Computed values

## tetragonal Ti2Si (space group I4/mcm)
DFT (r2SCAN) results
linear thermal expansion coefficient αa at 300 K: 6.1 10⁻⁶/K
b-axis CTE at 300 K: 6.1 10⁻⁶/K
linear thermal expansion coefficient along the c axis at 300 K: 10.4 10⁻⁶/K

## RuAl2 (space group Fddd), at 600 K
DFT (r2SCAN) results
lattice thermal conductivity (κl) along [100]: 8.9 W m⁻¹ K⁻¹
lattice contribution to the b-axis thermal conductivity: 7.7 W m⁻¹ K⁻¹
lattice part of the thermal conductivity along c: 9.0 W m⁻¹ K⁻¹

## orthorhombic FeCoNiO4 (space group Imma), calculated at 600 K
r2SCAN+U results
Λ_median of heat-carrying phonons: 60 nm
median group velocity vg of the heat carriers: 3.8 km s⁻¹
median lifetime of the phonons responsible for heat conduction: 14 ps

## monoclinic TaMnSr2O6 (space group P21/c), calculated at 300 K
r2SCAN+U results
lattice thermal conductivity (κl) along [100]: 3.4 W m⁻¹ K⁻¹
lattice contribution to the b-axis thermal conductivity: 3.7 W m⁻¹ K⁻¹
lattice part of the thermal conductivity along c: 3.2 W m⁻¹ K⁻¹

## hexagonal SnNaN (space group P63mc)
r2SCAN+rVV10 and r2SCAN results
electron Fröhlich coupling constant: 0.398
binding energy of the electron polaron: 22 meV
conduction-band polaron mass: 0.24 m₀
effective LO phonon energy ħω_LO: 56 meV

## cubic Rb2NiF6 (rubidium hexafluoronickelate(IV)) (space group Fm-3m), n-type carriers
HSE06 + spin-orbit coupling results
absolute Seebeck coefficient S(T = 900 K) at doping level N = 1e+18 cm⁻³: -826 uV/K
absolute Seebeck coefficient S(T = 900 K) at doping level N = 1e+19 cm⁻³: -627 uV/K
absolute Seebeck coefficient S(T = 900 K) at doping level N = 1e+20 cm⁻³: -429 uV/K
absolute Seebeck coefficient S(T = 900 K) at doping level N = 1e+21 cm⁻³: -229 uV/K

## hexagonal ZnPdSm (space group P-62m)
DFT (r2SCAN) results
ρ(300 K): 54 uOhm cm

## Td-tungsten ditelluride
r2SCAN + spin-orbit coupling results
remark: The undoped crystal's own electrons and holes change the coefficient by 10 μV/K or more up to 10²⁰ per cm³ at 300 K, up to 10²¹ at 600 K and up to 10²¹ at 900 K, and the second set's often at heavier doping and lower temperature too. Those values, of which some even have their sign reversed, hang on the overlap, and on giving electrons and holes the same relaxation time. r2SCAN can close a real gap. HSE06 gives these bands no gap
Seebeck coefficient Sa of the undoped material at 300 K: -29 uV/K
Seebeck coefficient Sa of the undoped material at 600 K: -64 uV/K
Seebeck coefficient Sa of the undoped material at 900 K: -72 uV/K
Seebeck tensor component Sbb at 300 K without doping: -5 uV/K
Seebeck tensor component Sbb at 600 K without doping: 3 uV/K
Seebeck tensor component Sbb at 900 K without doping: 23 uV/K